r²SCAN+rVV10 gives one N2 molecule in porous low-k organosilicate glass (SiCOH) with two methyl groups per three Si atoms (simulated as Si27C18O45H54) (lowest-energy interstitial site of one cell, centre 2.84 Å from the nearest pristine host atom, shortest contact with the host N···H 2.73 Å, static configuration) (remark: the glass is a bond-switching model) a q_Bader(molecule) of 0.00 e, a guest molecule bond length of 1.112 Å, a maximum host-atom displacement of 0.20 Å and a ΔE_strain of the amorphous host of 0.00 eV.

r²SCAN+rVV10 gives one H2O molecule in SiO2 (amorphous, low density) (lowest-energy interstitial site of one cell, centre 2.45 Å from the nearest pristine host atom, shortest contact with the host H···O 2.06 Å, static configuration) (remark: the glass is a bond-switching model) a q_Bader(molecule) of 0.01 e, a maximum intramolecular bond distance of 0.976 Å, a maximum host-atom displacement of 0.25 Å and a ΔE_strain of the amorphous host of 0.59 eV.